Crystal  Theory  Remark  Result
Lu(0001) on BiSe$_2$(100)  r2SCAN+rVV10  this method failed a lab check: work of separation  work of separation (WoS) 3.46 J/m2
a-Al$_2$O$_3$/crystalline CuRu interface, with 2 O/nm² at the interface  r2SCAN  a learned potential made the glass  vacuum work function of the separated metal slab 5.414 eV; unrelaxed W$_{sep}$ 1.506 J/m2
a-Si$_{0.7}$Mg$_{0.3}$O$_{1.7}$/GaN interface  r2SCAN with hybrid band edges  a learned potential made the glass  valence band offset (hole barrier) 1.561 eV
Ni$_2$In/AlGaN$_2$(000$\bar{1}$) stack  r2SCAN with HSE06 band edges  this method failed its lab check  n-type Schottky barrier height 2.59 eV; p-type Schottky barrier height 1.59 eV
Dy/Ga$_2$AsSb(001) stack  r2SCAN  -  interfacial energy -3.23 J/m2
Cu$_2$SnS$_3$(010)/LaTaO$_4$(001) heterojunction  r2SCAN+rVV10 with HSE06 band edges  -  VBO (Cu$_2$SnS$_3$ − LaTaO$_4$) 3.22 eV; CBO (Cu$_2$SnS$_3$ − LaTaO$_4$) -1.18 eV
Ag$_3$Sn(100) on PrHg(110)  r2SCAN+rVV10  -  work of separation (WoS) 1.86 J/m2; shortest film–substrate distance 2.90 angstrom; CPD 1.14 eV
a-Sc$_2$O$_3$/InGaAs$_2$ interface  r2SCAN with hybrid band edges, after melting in r2SCAN  this method failed its lab check  conduction band offset (Sc$_2$O$_3$ relative to InGaAs$_2$) 2.383 eV; valence band offset (hole barrier) 2.874 eV